Computed values

AlN(10-10) with NH2 on every surface Al and H on every surface N, one per atom, reaction N-H* + AlCl3 → N-AlCl2* + HCl (first ligand exchange), 0.93 nm² cell by r2SCAN+rVV10 (remark: this method missed its lab check on barriers) => energy barrier measured from the adsorbed state 0.71 eV, apparent activation energy (TS relative to the separated reactants) -1.76 eV, reverse barrier from the adsorbed products 0.48 eV, overall kinetic barrier for reaction and desorption (largest cumulative climb between any state and a later one) 1.47 eV
Ru(CH3C(CH2)CC(CH2)CH3)/Ru(10-11) by rev-vdW-DF2 => shortest Ru(adsorbate)–Ru(surface) bond length 2.42 Å, closest C(ads)–Ru(surf) contact 2.08 Å, closest H(ads)–Ru(surf) contact 2.00 Å, d(Ru–C) in the adsorbate 2.41 Å, d(Ru–H) in the adsorbate 1.98 Å, length of the longest C-H bond within the adsorbed species 1.16 Å
copper dialuminide in I4/mcm, No. 140, Cr diffusion via vacancies, on Al's site, paired with a vacancy of Al by r2SCAN (remark: not checked against measurements; an upper bound; activation energies built on it missed their lab check) => barrier to migration parallel to the (110) plane 1.02 eV, upper bound on the migration barrier for three-dimensional diffusion 1.68 eV, E_saddle,max (solute hops) − E_min (solute–vacancy pair) 0.97 eV
aqueous [Co(HO2)(H2O2)(O2)(H2O)3], octahedral, quintet, ligand bound by 2 O and 1 OH, protonated at O ×2 and coordinated O; ligand, in any protonation state: peroxide by ωB97M-V/SMD//B3LYP-D4 with 12 explicit outer waters (remark: a ligand is largely a radical, so the oxidation state is only formal) => total IAO charge on the outer water molecules 0.12 e
gas-phase reaction PbEt → Pb + Et by a collision-limit estimate on PBE0-D3(BJ) (remark: not checked against measurements; spin-orbit coupling is treated only roughly) => upper limit of log10 k∞ (k∞ in s⁻¹) at 200 °C 2.7, upper limit of log10 k∞ (k∞ in s⁻¹) at 300 °C 5.0, upper limit of log10 k∞ (k∞ in s⁻¹) at 400 °C 6.6
Ni5Al3 in Cmmm, Al on Ni's site paired with one Ni vacancy, with the a axis shorter than b by r2SCAN (remark: this method missed its lab check on diffusion in compounds; a lower path may exist) => migration barrier along the a axis 2.36 eV, E_a for diffusion ∥ a, including the formation energy, stoichiometric material at 300 °C 3.80 eV, a-direction migration barrier E_m (reference: lowest metastable intermediate on the path) 2.22 eV, migration barrier along b 2.36 eV, activation energy for diffusion along b (formation + migration), stoichiometric crystal at 300 °C 3.80 eV, activation energy for b-axis migration, measured from the lowest-lying metastable configuration on the path 2.22 eV
hydroxylated wurtzite ZnO(0001), with 5.6 bridging OH per nm², surface O atom (bonded to H and 2 Zn; accepting an H bond from O; 0.2 Å above the adsorbate-free surface's top heavy atom) beside the adsorbed product of the step O-H* + GaEt3 → O-GaEt2* + C2H6, coverage 0.92 per nm² by HSE06 ΔSCF on r2SCAN+rVV10 geometries (remark: its lab check passed, but had no case like this; the slab has an unscreened polarization field; the slab's own field lowers the top's lines by roughly 0.2 eV against the substrate's; the product may have lower forms) => O 1s binding energy (referenced to the vacuum level of the adsorbate-free surface, calibrated to one measured line) 534.39 eV, O 1s BE shift from the substrate signal 1.27 eV
single gas-phase pair of neutral Co and I atoms, lowest electronic state found, positive if the I end is positive by scalar-relativistic r2SCAN => dipole moment at a separation of 2.2 Å -3.64 D
fragmentation pathway [InH2(AsH3)]⁺ → InH(AsH3) + [H]⁺ (gas phase) by ωB97M-V//ωB97X-D3(BJ) (remark: not checked against measurements) => dissociation energy at 0 K 9.15 eV
gas-phase reaction Ti(NMe2)3(O2CH) → TiH(NMe2)3 + CO2 by transition-state theory on r2SCAN-D4//PBE0-D3(BJ) (remark: not checked against measurements) => log10 k_uni (s⁻¹) in the high-pressure limit at 200 °C -5.3, log10 k_uni (s⁻¹) in the high-pressure limit at 300 °C -2.0, log10 k_uni (s⁻¹) in the high-pressure limit at 400 °C 0.3
monoclinic (P21/c) Hf0.5Zr0.5O2 with La on 6.25% of the cation sites and compensating vacancies on 1.56% of the O sites, clamped to the polar phase's (111) plane at -3% biaxial strain, in its own lowest orientation, one quasi-random Hf15Zr15La2O63 cell by r2SCAN+rVV10 => mean Born effective charge on La atoms 4.33 e, mean Born effective charge on Hf atoms 5.19 e, mean Born effective charge on Zr atoms 5.25 e, mean Born effective charge on O atoms -2.62 e
O⁺ fragment ion production via e⁻ + SnOCl2 → SnCl2 + O⁺ + 2e⁻ in the gas phase by ωB97M-V//ωB97X-D3(BJ) (remark: not checked against measurements) => thermodynamic threshold energy at 0 K 15.97 eV